We ran DFT-r2SCAN on boron substituting for silicon at the B20 CoSi(001)–O-terminated α-quartz SiO2(0001) coincidence interface (substituting for Si 0.3 Å from the interface plane, towards the SiO2, one solute atom per 1.54 nm², matched at 8:7 surface cells, rotated by 0°, SiO2 strained by 2.9% and 1.8%) (remark: not checked against measurements; an idealized interface, with no sites tried inside the SiO2; the partner has distorted; the host has moments that may be an artifact; the interface was relaxed in a higher electronic state) and found that its segregation energy relative to a substitutional site in bulk CoSi (negative = favorable segregation) is -0.73 eV.

We ran DFT-r2SCAN on Si substituting for Co at the coincidence interface of B20 CoSi(001) with TiN(001) (substituting for Co 1.9 Å from the interface plane, one antisite atom per 0.77 nm², matched at 4:9 surface cells, rotated by 0°, TiN strained by -2.4% and -2.4%) (remark: not checked against measurements; an idealized interface, with no sites tried inside the TiN; the host has moments that may be an artifact; the interface was relaxed in a higher electronic state) and found that its segregation energy relative to a substitutional site in bulk CoSi (negative = favorable segregation) is -1.48 eV.

We ran DFT-r2SCAN on S substituting for Co at the coincidence interface of B20 CoSi(001) with Ru(0001) (one solute atom per 0.96 nm², matched at 5:15 surface cells, rotated by 11.6°, Ru strained by 2.5% and -1.4%) (remark: not checked against measurements; an idealized interface, with no sites tried inside the Ru; the host has moments that may be an artifact; the interface was relaxed in a higher electronic state; the solute relaxes over 1 Å off that site) and found that its E_seg,min (from a substitutional site in bulk CoSi, negative if bound) is -3.69 eV.

When Co substituting for Si at the coincidence interface of B20 CoSi(001) with Ta-terminated WC-type TaN(0001) (substituting for Si 1.2 Å from the interface plane, one antisite atom per 1.54 nm², matched at 8:21 surface cells, rotated by 0°, TaN strained by -0.5% and -1.5%) is calculated with DFT-r2SCAN (remark: not checked against measurements; an idealized interface, with no sites tried inside the TaN; the host has moments that may be an artifact; the interface was relaxed in a higher electronic state), the segregation energy relative to a substitutional site in bulk CoSi (negative = favorable segregation) is -1.13 eV.